BiMg2O4 (C2/m) by r2SCAN => CIELAB lightness L* 45, a* coordinate in CIELAB color space -7, b* coordinate in CIELAB colour space -1, chroma (C*$_{ab}$) 7
Al$_{2}$CaCu$_{4}$Zr (#187) by r2SCAN => CIELAB lightness L* 75, a* coordinate in CIELAB color space -1, b* coordinate in CIELAB colour space 0.00, chroma (C*$_{ab}$) 1
P$_{2}$Sc$_{6}$Se$_{3}$Zn (#12) by r2SCAN => CIELAB lightness L* 62, a* coordinate in CIELAB color space 5, b* coordinate in CIELAB colour space -1, chroma (C*$_{ab}$) 5
Ru$_{5}$ScY$_{4}$ (#123) by r2SCAN => CIELAB lightness L* 71, a* coordinate in CIELAB color space -1, b* coordinate in CIELAB colour space 9, chroma (C*$_{ab}$) 9